Relaxed structures from a DFT study of these cases:
- a 2-atom Mg cluster on Ag(111)
- a single Mg adatom on Ag(111)
- a 3-atom Mg cluster on Ag(111)
- a 4-atom Mg cluster on Ag(111)
- a 5-atom Mg cluster on Ag(111)
- a 6-atom Mg cluster on Ag(111)

They can include metastable forms and reference structures, such as a clean host or a free molecule. Learned potentials proposed many of the starting structures, and made any amorphous part.

A slab (Ag64Mg3), relaxed in PBEsol with the first 32 atoms held:
67
Lattice="11.467 0 0 5.7335 9.9307 0 0 0 25.4569" pbc="T T F"
Ag 1.433 0.827 1.989
Ag 4.3 0.827 1.989
Ag 7.167 0.827 1.989
Ag 10.034 0.827 1.989
Ag 2.867 3.31 1.989
Ag 5.734 3.31 1.989
Ag 8.601 3.31 1.989
Ag 11.467 3.31 1.989
Ag 4.3 5.793 1.989
Ag 7.167 5.793 1.989
Ag 10.034 5.793 1.989
Ag 12.901 5.793 1.989
Ag 5.734 8.275 1.989
Ag 8.601 8.275 1.989
Ag 11.467 8.275 1.989
Ag 14.333 8.275 1.989
Ag 2.867 1.655 4.33
Ag 5.734 1.655 4.33
Ag 8.601 1.655 4.33
Ag 11.467 1.655 4.33
Ag 4.3 4.138 4.33
Ag 7.167 4.138 4.33
Ag 10.034 4.138 4.33
Ag 12.901 4.138 4.33
Ag 5.734 6.621 4.33
Ag 8.601 6.621 4.33
Ag 11.467 6.621 4.33
Ag 14.333 6.621 4.33
Ag 7.167 9.103 4.33
Ag 10.034 9.103 4.33
Ag 12.9 9.103 4.33
Ag 15.767 9.103 4.33
Ag 2.869 0.001 6.621
Ag 5.736 0.003 6.645
Ag 8.602 0.002 6.621
Ag 1.436 2.483 6.621
Ag 4.295 2.48 6.648
Ag 7.176 2.48 6.648
Ag 10.035 2.483 6.622
Ag 2.871 4.965 6.645
Ag 5.736 4.974 6.648
Ag 8.601 4.965 6.645
Ag 11.469 4.965 6.623
Ag 4.303 7.448 6.621
Ag 7.168 7.449 6.622
Ag 10.035 7.449 6.624
Ag 12.903 7.449 6.623
Ag 0.002 0.001 6.666
Ag 5.735 3.311 8.942
Ag 11.469 3.347 8.932
Ag 10.039 5.796 8.95
Ag 12.898 5.796 8.949
Ag 8.633 8.259 8.932
Ag 11.469 8.272 8.95
Ag 14.304 8.258 8.932
Ag 4.305 0.822 8.976
Ag 7.166 0.822 8.976
Ag 1.48 0.854 8.954
Ag 9.99 0.854 8.954
Ag 2.864 3.317 8.976
Ag 8.607 3.317 8.976
Ag 4.295 5.794 8.976
Ag 7.176 5.795 8.976
Ag 5.734 8.224 8.954
Mg 11.469 1.779 11.116
Mg 7.275 9.04 11.116
Mg 15.66 9.042 11.116

A slab (Ag64Mg4), relaxed in r2SCAN+rVV10 with the first 32 atoms held:
68
Lattice="11.5315 0 0 5.7657 9.9866 0 0 0 25.6" pbc="T T F"
Ag 1.441 0.832 2
Ag 4.324 0.832 2
Ag 7.207 0.832 2
Ag 10.09 0.832 2
Ag 2.883 3.329 2
Ag 5.766 3.329 2
Ag 8.649 3.329 2
Ag 11.532 3.329 2
Ag 4.324 5.826 2
Ag 7.207 5.826 2
Ag 10.09 5.826 2
Ag 12.973 5.826 2
Ag 5.766 8.322 2
Ag 8.649 8.322 2
Ag 11.532 8.322 2
Ag 14.414 8.322 2
Ag 2.883 1.664 4.354
Ag 5.766 1.664 4.354
Ag 8.649 1.664 4.354
Ag 11.532 1.664 4.354
Ag 4.324 4.161 4.354
Ag 7.207 4.161 4.354
Ag 10.09 4.161 4.354
Ag 12.973 4.161 4.354
Ag 5.766 6.658 4.354
Ag 8.649 6.658 4.354
Ag 11.532 6.658 4.354
Ag 14.414 6.658 4.354
Ag 7.207 9.154 4.354
Ag 10.09 9.154 4.354
Ag 12.973 9.154 4.354
Ag 15.856 9.154 4.354
Ag 0.006 0.009 6.711
Ag 2.886 0.01 6.712
Ag 1.445 2.498 6.668
Ag 4.34 2.487 6.676
Ag 7.211 2.51 6.654
Ag 10.084 2.489 6.676
Ag 2.889 4.989 6.664
Ag 5.764 5.001 6.674
Ag 8.656 5.001 6.673
Ag 11.533 4.99 6.663
Ag 4.329 7.496 6.668
Ag 7.21 7.501 6.689
Ag 10.092 7.496 6.667
Ag 12.976 7.492 6.694
Ag 11.533 9.982 6.668
Ag 14.42 9.982 6.666
Ag 7.212 0.897 8.966
Ag 2.929 3.289 8.995
Ag 5.778 3.345 9.017
Ag 8.645 3.345 9.016
Ag 11.496 3.294 8.998
Ag 4.347 5.821 9.024
Ag 7.21 5.835 9.018
Ag 10.071 5.819 9.019
Ag 12.976 5.791 9.004
Ag 5.77 8.321 9.048
Ag 8.649 8.322 9.047
Ag 11.499 8.345 9.029
Ag 14.45 8.351 9.031
Ag 4.35 0.832 9.071
Ag 10.077 0.835 9.062
Ag 1.446 0.856 9.072
Mg 12.995 3.938 11.166
Mg 12.954 9.396 11.169
Mg 11.432 6.689 11.252
Mg 14.52 6.712 11.255

A slab (Ag64Mg4), relaxed in r2SCAN+rVV10 with the first 32 atoms held:
68
Lattice="11.5315 0 0 5.7657 9.9866 0 0 0 25.6" pbc="T T F"
Ag 1.441 0.832 2
Ag 4.324 0.832 2
Ag 7.207 0.832 2
Ag 10.09 0.832 2
Ag 2.883 3.329 2
Ag 5.766 3.329 2
Ag 8.649 3.329 2
Ag 11.532 3.329 2
Ag 4.324 5.826 2
Ag 7.207 5.826 2
Ag 10.09 5.826 2
Ag 12.973 5.826 2
Ag 5.766 8.322 2
Ag 8.649 8.322 2
Ag 11.532 8.322 2
Ag 14.414 8.322 2
Ag 2.883 1.664 4.354
Ag 5.766 1.664 4.354
Ag 8.649 1.664 4.354
Ag 11.532 1.664 4.354
Ag 4.324 4.161 4.354
Ag 7.207 4.161 4.354
Ag 10.09 4.161 4.354
Ag 12.973 4.161 4.354
Ag 5.766 6.658 4.354
Ag 8.649 6.658 4.354
Ag 11.532 6.658 4.354
Ag 14.414 6.658 4.354
Ag 7.207 9.154 4.354
Ag 10.09 9.154 4.354
Ag 12.973 9.154 4.354
Ag 15.856 9.154 4.354
Ag 2.881 0.01 6.667
Ag 5.765 0.001 6.678
Ag 4.336 2.488 6.677
Ag 7.203 2.497 6.705
Ag 10.086 2.501 6.675
Ag 12.968 2.502 6.67
Ag 2.892 4.985 6.656
Ag 5.776 4.983 6.677
Ag 8.645 4.99 6.676
Ag 11.528 4.998 6.673
Ag 7.196 7.483 6.666
Ag 10.089 7.488 6.672
Ag 12.965 7.486 6.673
Ag 15.847 7.487 6.67
Ag 5.765 9.984 6.68
Ag 14.406 9.983 6.675
Ag 1.424 0.829 9.021
Ag 7.208 0.829 9.05
Ag 10.078 0.834 9.01
Ag 2.894 3.267 9.001
Ag 8.647 3.323 9.048
Ag 11.524 3.3 9.025
Ag 4.378 5.838 9.002
Ag 10.051 5.806 9.029
Ag 13.005 5.801 8.996
Ag 5.755 8.329 9.018
Ag 8.591 8.348 8.969
Ag 14.433 8.334 9.024
Ag 11.527 8.357 9.029
Ag 4.315 0.812 9.058
Ag 5.747 3.335 9.069
Ag 7.214 5.835 9.051
Mg 3.075 4.868 11.168
Mg 9.888 7.613 11.169
Mg 11.444 4.92 11.252
Mg 12.996 7.594 11.252

A slab (Ag64Mg4), relaxed in r2SCAN+rVV10 with the first 32 atoms held:
68
Lattice="11.5315 0 0 5.7657 9.9866 0 0 0 25.6" pbc="T T F"
Ag 1.441 0.832 2
Ag 4.324 0.832 2
Ag 7.207 0.832 2
Ag 10.09 0.832 2
Ag 2.883 3.329 2
Ag 5.766 3.329 2
Ag 8.649 3.329 2
Ag 11.532 3.329 2
Ag 4.324 5.826 2
Ag 7.207 5.826 2
Ag 10.09 5.826 2
Ag 12.973 5.826 2
Ag 5.766 8.322 2
Ag 8.649 8.322 2
Ag 11.532 8.322 2
Ag 14.414 8.322 2
Ag 2.883 1.664 4.354
Ag 5.766 1.664 4.354
Ag 8.649 1.664 4.354
Ag 11.532 1.664 4.354
Ag 4.324 4.161 4.354
Ag 7.207 4.161 4.354
Ag 10.09 4.161 4.354
Ag 12.973 4.161 4.354
Ag 5.766 6.658 4.354
Ag 8.649 6.658 4.354
Ag 11.532 6.658 4.354
Ag 14.414 6.658 4.354
Ag 7.207 9.154 4.354
Ag 10.09 9.154 4.354
Ag 12.973 9.154 4.354
Ag 15.856 9.154 4.354
Ag 0.01 0.004 6.669
Ag 2.882 0.004 6.67
Ag 5.774 0 6.66
Ag 8.649 0 6.659
Ag 1.446 2.499 6.694
Ag 4.325 2.504 6.67
Ag 7.212 2.502 6.686
Ag 10.098 2.503 6.669
Ag 2.889 4.99 6.67
Ag 5.768 4.994 6.694
Ag 8.656 4.994 6.693
Ag 11.535 4.99 6.67
Ag 4.332 7.491 6.686
Ag 7.212 7.496 6.694
Ag 10.092 7.49 6.685
Ag 12.978 7.497 6.66
Ag 1.446 0.807 9.035
Ag 4.367 0.813 8.975
Ag 7.212 0.831 9.015
Ag 10.056 0.812 8.974
Ag 2.911 3.347 9.038
Ag 5.77 3.325 9.042
Ag 8.653 3.325 9.04
Ag 11.511 3.343 9.035
Ag 4.325 5.832 9.041
Ag 7.212 5.828 9.014
Ag 10.102 5.831 9.041
Ag 12.978 5.872 8.976
Ag 5.766 8.329 9.041
Ag 8.66 8.328 9.04
Ag 11.539 8.326 9.015
Ag 14.416 8.326 9.015
Mg 3.081 1.565 11.209
Mg 11.349 1.551 11.209
Mg 12.967 4.381 11.21
Mg 1.445 2.497 13.559

A slab (Ag64Mg4), relaxed in r2SCAN+rVV10 with the first 32 atoms held:
68
Lattice="11.5315 0 0 5.7657 9.9866 0 0 0 25.6" pbc="T T F"
Ag 1.441 0.832 2
Ag 4.324 0.832 2
Ag 7.207 0.832 2
Ag 10.09 0.832 2
Ag 2.883 3.329 2
Ag 5.766 3.329 2
Ag 8.649 3.329 2
Ag 11.532 3.329 2
Ag 4.324 5.826 2
Ag 7.207 5.826 2
Ag 10.09 5.826 2
Ag 12.973 5.826 2
Ag 5.766 8.322 2
Ag 8.649 8.322 2
Ag 11.532 8.322 2
Ag 14.414 8.322 2
Ag 2.883 1.664 4.354
Ag 5.766 1.664 4.354
Ag 8.649 1.664 4.354
Ag 11.532 1.664 4.354
Ag 4.324 4.161 4.354
Ag 7.207 4.161 4.354
Ag 10.09 4.161 4.354
Ag 12.973 4.161 4.354
Ag 5.766 6.658 4.354
Ag 8.649 6.658 4.354
Ag 11.532 6.658 4.354
Ag 14.414 6.658 4.354
Ag 7.207 9.154 4.354
Ag 10.09 9.154 4.354
Ag 12.973 9.154 4.354
Ag 15.856 9.154 4.354
Ag 1.446 2.497 6.685
Ag 4.325 2.502 6.669
Ag 7.211 2.499 6.684
Ag 10.098 2.503 6.669
Ag 2.887 4.995 6.687
Ag 5.764 4.996 6.669
Ag 8.658 4.996 6.669
Ag 11.535 4.995 6.687
Ag 4.329 7.492 6.684
Ag 7.211 7.501 6.672
Ag 10.093 7.492 6.685
Ag 12.976 7.493 6.688
Ag 5.777 9.984 6.672
Ag 8.644 9.983 6.672
Ag 11.537 9.984 6.669
Ag 14.416 9.984 6.669
Ag 7.21 0.834 9.019
Ag 1.444 0.859 9.039
Ag 4.367 0.857 8.976
Ag 10.051 0.858 8.976
Ag 2.892 3.327 9.039
Ag 5.769 3.33 9.019
Ag 8.652 3.331 9.019
Ag 11.529 3.327 9.04
Ag 4.334 5.824 9.04
Ag 7.21 5.779 8.976
Ag 10.087 5.823 9.04
Ag 12.976 5.827 9.013
Ag 5.746 8.311 9.038
Ag 8.673 8.31 9.039
Ag 11.534 8.331 9.04
Ag 14.417 8.331 9.04
Mg 3.079 0.11 11.212
Mg 11.337 0.111 11.212
Mg 7.203 7.264 11.212
Mg 7.208 9.155 13.556

A slab (Ag64Mg4), relaxed in RPBE with the first 32 atoms held:
68
Lattice="11.9102 0 0 5.9551 10.3145 0 0 0 26.4407" pbc="T T F"
Ag 1.488 0.859 2.066
Ag 4.466 0.859 2.066
Ag 7.444 0.859 2.066
Ag 10.421 0.859 2.066
Ag 2.978 3.438 2.066
Ag 5.955 3.438 2.066
Ag 8.933 3.438 2.066
Ag 11.911 3.438 2.066
Ag 4.466 6.017 2.066
Ag 7.444 6.017 2.066
Ag 10.421 6.017 2.066
Ag 13.399 6.017 2.066
Ag 5.955 8.595 2.066
Ag 8.933 8.595 2.066
Ag 11.911 8.595 2.066
Ag 14.887 8.595 2.066
Ag 2.978 1.719 4.497
Ag 5.955 1.719 4.497
Ag 8.933 1.719 4.497
Ag 11.911 1.719 4.497
Ag 4.466 4.298 4.497
Ag 7.444 4.298 4.497
Ag 10.421 4.298 4.497
Ag 13.399 4.298 4.497
Ag 5.955 6.877 4.497
Ag 8.933 6.877 4.497
Ag 11.911 6.877 4.497
Ag 14.887 6.877 4.497
Ag 7.444 9.455 4.497
Ag 10.421 9.455 4.497
Ag 13.399 9.455 4.497
Ag 16.377 9.455 4.497
Ag 2.976 0.009 6.925
Ag 11.913 0.008 6.924
Ag 1.489 2.579 6.881
Ag 4.473 2.569 6.892
Ag 7.444 2.583 6.875
Ag 10.416 2.57 6.893
Ag 2.982 5.149 6.878
Ag 11.906 5.149 6.878
Ag 5.946 5.167 6.89
Ag 8.941 5.167 6.89
Ag 4.467 7.739 6.881
Ag 7.443 7.744 6.899
Ag 10.419 7.739 6.88
Ag 13.399 7.739 6.903
Ag 11.911 10.307 6.883
Ag 14.888 10.308 6.883
Ag 7.445 0.915 9.285
Ag 3.013 3.395 9.304
Ag 11.877 3.398 9.308
Ag 5.961 3.452 9.3
Ag 8.928 3.452 9.3
Ag 4.482 6.015 9.336
Ag 7.443 6.025 9.303
Ag 10.404 6.015 9.334
Ag 13.399 5.989 9.278
Ag 5.958 8.591 9.339
Ag 8.928 8.591 9.338
Ag 11.865 8.617 9.322
Ag 14.932 8.621 9.324
Ag 1.49 0.884 9.365
Ag 4.489 0.859 9.356
Ag 10.402 0.861 9.353
Mg 13.411 4.152 11.517
Mg 13.387 9.638 11.521
Mg 11.841 6.92 11.606
Mg 14.958 6.932 11.608

A slab (Ag64Mg4), relaxed in PBEsol with the first 32 atoms held:
68
Lattice="11.467 0 0 5.7335 9.9307 0 0 0 25.4569" pbc="T T F"
Ag 1.433 0.827 1.989
Ag 4.3 0.827 1.989
Ag 7.167 0.827 1.989
Ag 10.034 0.827 1.989
Ag 2.867 3.31 1.989
Ag 5.734 3.31 1.989
Ag 8.601 3.31 1.989
Ag 11.467 3.31 1.989
Ag 4.3 5.793 1.989
Ag 7.167 5.793 1.989
Ag 10.034 5.793 1.989
Ag 12.901 5.793 1.989
Ag 5.734 8.275 1.989
Ag 8.601 8.275 1.989
Ag 11.467 8.275 1.989
Ag 14.333 8.275 1.989
Ag 2.867 1.655 4.33
Ag 5.734 1.655 4.33
Ag 8.601 1.655 4.33
Ag 11.467 1.655 4.33
Ag 4.3 4.138 4.33
Ag 7.167 4.138 4.33
Ag 10.034 4.138 4.33
Ag 12.901 4.138 4.33
Ag 5.734 6.621 4.33
Ag 8.601 6.621 4.33
Ag 11.467 6.621 4.33
Ag 14.333 6.621 4.33
Ag 7.167 9.103 4.33
Ag 10.034 9.103 4.33
Ag 12.9 9.103 4.33
Ag 15.767 9.103 4.33
Ag 1.437 2.484 6.627
Ag 4.315 2.473 6.636
Ag 7.171 2.496 6.614
Ag 10.027 2.475 6.636
Ag 2.873 4.961 6.623
Ag 5.731 4.973 6.634
Ag 8.607 4.973 6.632
Ag 11.469 4.962 6.622
Ag 4.305 7.454 6.627
Ag 7.17 7.459 6.648
Ag 10.035 7.455 6.626
Ag 11.469 9.927 6.627
Ag 14.34 9.926 6.626
Ag 0.006 0.009 6.67
Ag 2.87 0.01 6.671
Ag 12.904 7.45 6.653
Ag 7.172 0.892 8.903
Ag 2.913 3.271 8.933
Ag 11.432 3.276 8.936
Ag 12.904 5.759 8.941
Ag 4.326 0.827 9.008
Ag 10.021 0.83 8.999
Ag 1.438 0.852 9.009
Ag 5.745 3.326 8.954
Ag 8.597 3.326 8.953
Ag 4.322 5.788 8.961
Ag 7.169 5.803 8.955
Ag 10.015 5.787 8.957
Ag 5.738 8.275 8.985
Ag 8.6 8.275 8.984
Ag 11.435 8.299 8.966
Ag 14.37 8.304 8.968
Mg 12.922 3.916 11.091
Mg 12.881 9.343 11.095
Mg 11.369 6.652 11.176
Mg 14.439 6.674 11.18

A slab (Ag64Mg4), relaxed in RPBE with the first 32 atoms held:
68
Lattice="11.9102 0 0 5.9551 10.3145 0 0 0 26.4407" pbc="T T F"
Ag 1.488 0.859 2.066
Ag 4.466 0.859 2.066
Ag 7.444 0.859 2.066
Ag 10.421 0.859 2.066
Ag 2.978 3.438 2.066
Ag 5.955 3.438 2.066
Ag 8.933 3.438 2.066
Ag 11.911 3.438 2.066
Ag 4.466 6.017 2.066
Ag 7.444 6.017 2.066
Ag 10.421 6.017 2.066
Ag 13.399 6.017 2.066
Ag 5.955 8.595 2.066
Ag 8.933 8.595 2.066
Ag 11.911 8.595 2.066
Ag 14.887 8.595 2.066
Ag 2.978 1.719 4.497
Ag 5.955 1.719 4.497
Ag 8.933 1.719 4.497
Ag 11.911 1.719 4.497
Ag 4.466 4.298 4.497
Ag 7.444 4.298 4.497
Ag 10.421 4.298 4.497
Ag 13.399 4.298 4.497
Ag 5.955 6.877 4.497
Ag 8.933 6.877 4.497
Ag 11.911 6.877 4.497
Ag 14.887 6.877 4.497
Ag 7.444 9.455 4.497
Ag 10.421 9.455 4.497
Ag 13.399 9.455 4.497
Ag 16.377 9.455 4.497
Ag 0.005 0.003 6.885
Ag 2.972 0.003 6.884
Ag 8.931 -0.001 6.874
Ag 1.488 2.578 6.912
Ag 4.46 2.581 6.885
Ag 7.443 2.583 6.895
Ag 10.426 2.581 6.885
Ag 2.977 5.151 6.885
Ag 5.952 5.156 6.904
Ag 8.934 5.156 6.904
Ag 11.91 5.151 6.884
Ag 4.47 7.733 6.895
Ag 7.443 7.738 6.904
Ag 10.417 7.733 6.896
Ag 13.399 7.737 6.874
Ag 11.911 10.313 6.874
Ag 1.489 0.819 9.332
Ag 4.505 0.837 9.279
Ag 10.383 0.837 9.28
Ag 7.444 0.856 9.299
Ag 5.955 3.43 9.33
Ag 8.932 3.43 9.33
Ag 3.012 3.458 9.332
Ag 11.876 3.458 9.331
Ag 4.459 6.021 9.33
Ag 7.444 6.016 9.299
Ag 10.428 6.021 9.33
Ag 13.398 6.061 9.28
Ag 5.948 8.599 9.33
Ag 8.939 8.599 9.33
Ag 11.913 8.597 9.299
Ag 14.885 8.597 9.299
Mg 3.136 1.628 11.549
Mg 11.753 1.627 11.549
Mg 13.398 4.479 11.549
Mg 13.398 2.58 13.957

A slab (Ag64Mg4), relaxed in PBEsol with the first 32 atoms held:
68
Lattice="11.467 0 0 5.7335 9.9307 0 0 0 25.4569" pbc="T T F"
Ag 1.433 0.827 1.989
Ag 4.3 0.827 1.989
Ag 7.167 0.827 1.989
Ag 10.034 0.827 1.989
Ag 2.867 3.31 1.989
Ag 5.734 3.31 1.989
Ag 8.601 3.31 1.989
Ag 11.467 3.31 1.989
Ag 4.3 5.793 1.989
Ag 7.167 5.793 1.989
Ag 10.034 5.793 1.989
Ag 12.901 5.793 1.989
Ag 5.734 8.275 1.989
Ag 8.601 8.275 1.989
Ag 11.467 8.275 1.989
Ag 14.333 8.275 1.989
Ag 2.867 1.655 4.33
Ag 5.734 1.655 4.33
Ag 8.601 1.655 4.33
Ag 11.467 1.655 4.33
Ag 4.3 4.138 4.33
Ag 7.167 4.138 4.33
Ag 10.034 4.138 4.33
Ag 12.901 4.138 4.33
Ag 5.734 6.621 4.33
Ag 8.601 6.621 4.33
Ag 11.467 6.621 4.33
Ag 14.333 6.621 4.33
Ag 7.167 9.103 4.33
Ag 10.034 9.103 4.33
Ag 12.9 9.103 4.33
Ag 15.767 9.103 4.33
Ag 0.007 0.001 6.631
Ag 2.86 0.001 6.631
Ag 4.296 2.487 6.631
Ag 7.167 2.485 6.647
Ag 10.038 2.487 6.631
Ag 2.869 4.959 6.631
Ag 11.465 4.959 6.631
Ag 4.303 7.447 6.647
Ag 10.031 7.446 6.647
Ag 12.9 7.452 6.62
Ag 11.471 9.928 6.62
Ag 14.33 9.928 6.62
Ag 1.433 2.483 6.661
Ag 5.73 4.963 6.655
Ag 8.604 4.963 6.655
Ag 7.167 7.452 6.655
Ag 4.339 0.805 8.913
Ag 9.995 0.805 8.913
Ag 12.901 5.838 8.913
Ag 1.435 0.799 8.991
Ag 7.167 0.824 8.957
Ag 2.89 3.325 8.991
Ag 5.734 3.304 8.984
Ag 8.599 3.304 8.984
Ag 11.442 3.323 8.991
Ag 4.296 5.796 8.984
Ag 7.167 5.793 8.956
Ag 10.039 5.795 8.985
Ag 5.729 8.278 8.985
Ag 8.606 8.277 8.984
Ag 11.47 8.277 8.958
Ag 14.331 8.277 8.958
Mg 3.079 1.541 11.143
Mg 11.261 1.531 11.144
Mg 12.894 4.378 11.143
Mg 1.434 2.482 13.48

A slab (Ag64Mg5), relaxed in r2SCAN+rVV10 with the first 32 atoms held:
69
Lattice="11.5315 0 0 5.7657 9.9866 0 0 0 25.6" pbc="T T F"
Ag 1.441 0.832 2
Ag 4.324 0.832 2
Ag 7.207 0.832 2
Ag 10.09 0.832 2
Ag 2.883 3.329 2
Ag 5.766 3.329 2
Ag 8.649 3.329 2
Ag 11.532 3.329 2
Ag 4.324 5.826 2
Ag 7.207 5.826 2
Ag 10.09 5.826 2
Ag 12.973 5.826 2
Ag 5.766 8.322 2
Ag 8.649 8.322 2
Ag 11.532 8.322 2
Ag 14.414 8.322 2
Ag 2.883 1.664 4.354
Ag 5.766 1.664 4.354
Ag 8.649 1.664 4.354
Ag 11.532 1.664 4.354
Ag 4.324 4.161 4.354
Ag 7.207 4.161 4.354
Ag 10.09 4.161 4.354
Ag 12.973 4.161 4.354
Ag 5.766 6.658 4.354
Ag 8.649 6.658 4.354
Ag 11.532 6.658 4.354
Ag 14.414 6.658 4.354
Ag 7.207 9.154 4.354
Ag 10.09 9.154 4.354
Ag 12.973 9.154 4.354
Ag 15.856 9.154 4.354
Ag 2.89 0.004 6.638
Ag 8.647 0 6.666
Ag 4.311 2.5 6.678
Ag 7.196 2.49 6.655
Ag 10.092 2.488 6.687
Ag 12.963 2.509 6.668
Ag 2.886 4.994 6.701
Ag 5.764 4.991 6.665
Ag 8.643 4.999 6.687
Ag 11.529 4.992 6.674
Ag 4.333 7.494 6.725
Ag 7.198 7.497 6.668
Ag 10.097 7.475 6.667
Ag 12.976 7.492 6.701
Ag 5.768 9.974 6.669
Ag 11.528 9.974 6.678
Ag 1.493 0.821 8.962
Ag 4.331 0.836 9.017
Ag 7.174 0.799 9.007
Ag 10.097 0.763 9.011
Ag 5.721 3.315 9.007
Ag 8.614 3.309 8.993
Ag 12.972 5.825 9.047
Ag 7.151 5.865 9.009
Ag 8.665 8.372 8.96
Ag 2.868 3.323 9.06
Ag 11.553 3.341 9.051
Ag 4.319 5.816 9.062
Ag 10.11 5.84 9.051
Ag 5.792 8.336 9.128
Ag 11.52 8.313 9.06
Ag 14.405 8.321 9.062
Mg 8.622 1.489 11.221
Mg 11.706 1.496 11.167
Mg 7.036 4.228 11.222
Mg 8.579 6.897 11.167
Mg 10.164 4.209 11.323

A slab (Ag64Mg5), relaxed in r2SCAN+rVV10 with the first 32 atoms held:
69
Lattice="11.5315 0 0 5.7657 9.9866 0 0 0 25.6" pbc="T T F"
Ag 1.441 0.832 2
Ag 4.324 0.832 2
Ag 7.207 0.832 2
Ag 10.09 0.832 2
Ag 2.883 3.329 2
Ag 5.766 3.329 2
Ag 8.649 3.329 2
Ag 11.532 3.329 2
Ag 4.324 5.826 2
Ag 7.207 5.826 2
Ag 10.09 5.826 2
Ag 12.973 5.826 2
Ag 5.766 8.322 2
Ag 8.649 8.322 2
Ag 11.532 8.322 2
Ag 14.414 8.322 2
Ag 2.883 1.664 4.354
Ag 5.766 1.664 4.354
Ag 8.649 1.664 4.354
Ag 11.532 1.664 4.354
Ag 4.324 4.161 4.354
Ag 7.207 4.161 4.354
Ag 10.09 4.161 4.354
Ag 12.973 4.161 4.354
Ag 5.766 6.658 4.354
Ag 8.649 6.658 4.354
Ag 11.532 6.658 4.354
Ag 14.414 6.658 4.354
Ag 7.207 9.154 4.354
Ag 10.09 9.154 4.354
Ag 12.973 9.154 4.354
Ag 15.856 9.154 4.354
Ag 2.885 0.017 6.672
Ag 8.65 0.002 6.705
Ag 4.338 2.496 6.665
Ag 7.226 2.495 6.681
Ag 10.075 2.496 6.681
Ag 12.962 2.496 6.665
Ag 2.885 4.994 6.688
Ag 5.757 4.99 6.676
Ag 8.651 4.984 6.659
Ag 11.544 4.992 6.676
Ag 4.326 7.485 6.686
Ag 7.209 7.5 6.669
Ag 10.092 7.501 6.67
Ag 12.975 7.486 6.686
Ag 11.542 9.982 6.682
Ag 17.29 9.982 6.681
Ag 1.43 0.791 9.016
Ag 4.338 0.79 9.016
Ag 2.884 3.293 8.991
Ag 5.825 3.307 9.015
Ag 11.474 3.308 9.015
Ag 7.245 5.865 8.971
Ag 10.053 5.865 8.971
Ag 8.65 8.335 9.02
Ag 14.416 8.328 9.047
Ag 7.206 0.83 9.059
Ag 10.094 0.831 9.058
Ag 8.65 3.36 9.105
Ag 4.329 5.857 9.06
Ag 12.973 5.856 9.058
Ag 5.766 8.315 9.052
Ag 11.534 8.313 9.056
Mg 4.465 2.384 11.229
Mg 12.832 2.389 11.228
Mg 6.001 5.056 11.176
Mg 11.306 5.068 11.175
Mg 14.418 5.078 11.332

A slab (Ag64Mg5), relaxed in r2SCAN+rVV10 with the first 32 atoms held:
69
Lattice="11.5315 0 0 5.7657 9.9866 0 0 0 25.6" pbc="T T F"
Ag 1.441 0.832 2
Ag 4.324 0.832 2
Ag 7.207 0.832 2
Ag 10.09 0.832 2
Ag 2.883 3.329 2
Ag 5.766 3.329 2
Ag 8.649 3.329 2
Ag 11.532 3.329 2
Ag 4.324 5.826 2
Ag 7.207 5.826 2
Ag 10.09 5.826 2
Ag 12.973 5.826 2
Ag 5.766 8.322 2
Ag 8.649 8.322 2
Ag 11.532 8.322 2
Ag 14.414 8.322 2
Ag 2.883 1.664 4.354
Ag 5.766 1.664 4.354
Ag 8.649 1.664 4.354
Ag 11.532 1.664 4.354
Ag 4.324 4.161 4.354
Ag 7.207 4.161 4.354
Ag 10.09 4.161 4.354
Ag 12.973 4.161 4.354
Ag 5.766 6.658 4.354
Ag 8.649 6.658 4.354
Ag 11.532 6.658 4.354
Ag 14.414 6.658 4.354
Ag 7.207 9.154 4.354
Ag 10.09 9.154 4.354
Ag 12.973 9.154 4.354
Ag 15.856 9.154 4.354
Ag 2.877 0.014 6.673
Ag 5.77 0.003 6.706
Ag 8.645 0.007 6.685
Ag 4.314 2.503 6.672
Ag 7.207 2.494 6.668
Ag 10.1 2.5 6.668
Ag 12.968 2.505 6.691
Ag 2.899 4.999 6.679
Ag 5.778 5.002 6.68
Ag 8.652 4.998 6.675
Ag 11.539 4.992 6.668
Ag 4.327 7.496 6.704
Ag 7.211 7.485 6.682
Ag 10.097 7.5 6.669
Ag 12.97 7.498 6.686
Ag 5.775 9.979 6.68
Ag 4.321 0.843 9.02
Ag 10.107 0.792 9.003
Ag 2.873 3.343 9.049
Ag 5.729 3.317 8.996
Ag 8.646 3.321 8.999
Ag 10.104 5.845 8.999
Ag 13.024 5.844 9.005
Ag 14.422 8.327 9.025
Ag 8.648 8.373 8.998
Ag 1.433 0.848 9.053
Ag 7.217 0.845 9.073
Ag 11.543 3.331 9.076
Ag 4.348 5.822 9.052
Ag 7.205 5.837 9.072
Ag 5.789 8.32 9.057
Ag 11.534 8.321 9.074
Mg 9.989 2.349 11.227
Mg 7.116 4.015 11.224
Mg 11.615 5.164 11.228
Mg 8.742 6.824 11.224
Mg 9.363 4.588 13.104
